Formula; Symmetry; Theory; Theoretical VBM–CBM gap [eV]
KLi2CrH6; Pnnm; r²SCAN; 3.07
Ra2PuSnO6; No. 225; r²SCAN; 0.91